- oxygen vacancy near the a-Al$_{2}$O$_{3}$/a-SiO$_{2}$ interface, 0.6 Å into the amorphous Al2O3 from interface 1, total charge +1, reaction: H in the O vacancy → the vacancy + H on a nearby anion: HSE06 + transition-state theory with a kT/h prefactor (remark: one path at one site in one model; not checked against measurements) log10(k$_{f}$/s⁻¹) with zero-point energy correction at 125 °C -11.1, log10(k$_{f}$/s⁻¹) with zero-point energy correction at 400 °C -1.0, log10 of the ZPE-corrected reverse rate constant in s⁻¹ at 125 °C 10.0, log10 of the ZPE-corrected reverse rate constant in s⁻¹ at 400 °C 11.4
- an interstitial O2 molecule in amorphous In-Ga-Zn oxide (In:Ga:Zn = 1:1:2), at a site beside a void where it rests at charge 0 as a triplet O2 molecule, with O bonded to no metal, and O bonded to no metal: hybrid DFT (HSE06) (remark: a learned potential made the glass; not checked against measurements, and a related check on crystals missed; one site in one model) trap depth E$_{c}$ − E$_{t}$ (-2/0) 0.35 eV, trap depth E$_{c}$ − E$_{t}$ (-1/0) 0.36 eV, trap depth E$_{c}$ − E$_{t}$ (-2/-1) 0.34 eV
- europium-doped Hf$_{0.5}$Zr$_{0.5}$O$_{2}$, monoclinic P21/c polymorph, 18.8% cation-site substitution, 4.69% of O sites vacant as compensation, stress-free, one quasi-random Hf13Zr13Eu6O61 cell: DFT (LDA) (remark: not checked against measurements) average high-frequency dielectric constant ε$_{∞}$ 4.95
- gas-phase reaction Rh(MeCp)(chd) → Rh(cyclo[CH2CHCHCHCHCH]) + MeCpH, MeCpH: 1-methylcyclopentadiene, chd: 1,3-cyclohexadiene: transition-state theory on ωB97M-V//PBE0-D3(BJ) with Lindemann falloff (remark: this method missed its lab check on main-group rates; the saddle lies below the separated products; a ground state's spin is unsure) log10 of the rate coefficient in s⁻¹ at 300 °C with N$_{2}$ as bath gas at 100 Pa -15.1
- low quartz (silicon dioxide), Au$_\text{Si}$, charge -2, spin 1/2, about C1 symmetry, nucleus: O with 1 Si at 1.57 Å and 1 Au at 1.97 Å, 1.97 Å from the atom with the most spin, the higher in isotropic coupling's size of 2 such: hybrid DFT (HSE06) a$_{iso}$(¹⁷O) -15.2 MHz, electron–nuclear dipolar coupling constant T for ¹⁷O (A∥ = A$_{iso}$ + 2T) -9.12 MHz, eQV_zz/h at the ¹⁷O nucleus -4.83 MHz, η$_{Q}$ 0.78, local spin population from Voronoi analysis 0.056 electrons, net s-electron spin within the atom's projector augmented-wave sphere 0.002 electrons
- amorphous InGaO_x (In/Ga = 1/2), O atom (neighbours Ga at 1.87 Å (which has 4 O), Ga at 1.88 Å (3 O), Ga at 2.05 Å (5 O); 3.03 Å from the defect) at an O vacancy (charge +1; the missing O was bonded to 2 Ga; nearest metals Ga at 1.7 Å, Ga at 1.9 Å, Ga at 2.6 Å, In at 3.3 Å and In at 3.6 Å): HSE06 on r2SCAN geometries (remark: a learned potential made the glass; this form is never the stable one in HSE06) s-channel spin population in the atom's projector augmented-wave sphere 0.004 electrons, p-orbital spin population in the atom's PAW sphere 0.072 electrons
- amorphous HfO$_{2}$ surface bearing 6.7 OH groups per nm², reaction [C6H13S]* + HfCp(NMe2)3 → NMe2* + [C6H13S]Hf(C5H5)(NMe2)2 (HfCp(NMe2)3 = (cyclopentadienyl)tris(dimethylamido)hafnium) at a full inhibitor layer of hexanethiol (bound by HexSH + OH* → C6H13S* + H2O; 4.2 per nm²), 1.19 nm² cell, gas at 10 Pa: transition-state theory on r2SCAN+rVV10 (remark: not checked against measurements; a higher saddle may lie on the way; from a constrained structure, not a true saddle; one patch of a glass that a learned potential made; with estimated vibrations) activation energy for reaction out of the adsorbed state from the Arrhenius equation at 250 °C 2.82 eV, base-10 logarithm of the Arrhenius A factor for reaction from the adsorbed precursor state in s⁻¹ at 250 °C 8.1, log10 k$_{fwd}$ (k$_{fwd}$ in s⁻¹, adsorbed reactant) at 250 °C -19.0, log10 of the reaction probability at 250 °C -32.6
- cubic copper in Fm$\bar{3}$m, cubic, decohesion at a (111) layer of manganese atoms substituting for copper, 4.52 Mn per nm² or 1 per 4 primitive cells of the plane, neutral cell, cut between atomic planes 2.06 Å apart: r2SCAN+rVV10 on r2SCAN geometries (remark: not checked against measurements) change in the work of rigid separation from the pure host value, per manganese atom -0.14 eV, ideal cleavage strength (rigid separation, estimated at the opening where the r2SCAN stress peaks) 23.3 GPa, relative change in peak traction compared with the pure crystal, estimated at the r2SCAN peak opening -3.0 %
- product complex of the gas-phase ligand exchange WOCl4 + Al(N(CH3)2)3 → WO(N(CH3)2)Cl3 + Al(N(CH3)2)2Cl, singlet: PBE0-D3(BJ)//ωB97X-D3(BJ) (remark: not checked against measurements) ΔH_298 with respect to the isolated reactants -179.2 kJ mol⁻¹
- amorphous InGaZnO$_{4}$ (a-InGaZnO$_{4}$), Ga atom (bonded to 4 O; 3.49 Å from the defect) at an O vacancy holding one H (charge +1; as H on metal; the missing O was bonded to 1 Ga and 3 Zn; nearest metals Zn at 1.8 Å, Zn at 1.9 Å, Zn at 2.6 Å, Ga at 3.0 Å and In at 3.4 Å): DFT (r2SCAN) (remark: such values missed their lab check; a learned potential made the glass) ⁷¹Ga quadrupolar coupling constant C_Q -11.1 MHz, asymmetry parameter η of the electric field gradient tensor 0.84
- cubic ruthenium aluminide in Pm$\bar{3}$m, cubic, free-standing (110) slab, 1.9 nm thick,, 9 atomic layers, with 7.9 O atoms/nm² adsorbed in an ordered layer on the top face, 300 K, current along [1-10]: PBEsol on rescaled r2SCAN geometries (remark: not checked against measurements; functionals differ widely on its moments) ballistic conductance per unit width at E − E$_{F}$ = -0.2 eV 21.4 G₀/nm, ballistic conductance per unit width at E − E$_{F}$ = -0.1 eV 20.8 G₀/nm, ballistic conductance per unit width at E − E$_{F}$ = +0.1 eV 18.4 G₀/nm, ballistic conductance per unit width at E − E$_{F}$ = +0.2 eV 16.6 G₀/nm
- amorphous InGaZnO_x (In/Ga/Zn molar ratio 4/1/1), In atom (with a share of the trapped electrons; neighbours O at 2.02, 2.14 and 2.19 Å; nearest metal Ga at 2.77 Å; 2.6 Å from the defect) at interstitial H (charge -1; as a hydroxyl; nearest metals In at 2.6 Å, In at 2.6 Å, Zn at 2.7 Å, In at 2.8 Å and In at 2.8 Å): DFT (r2SCAN) (remark: a learned potential made the glass; metals trap two of the electrons, and in HSE06 such forms are almost never as stable as charge +1) increase in s-electron count within the atomic sphere relative to the same atom without the defect 0.14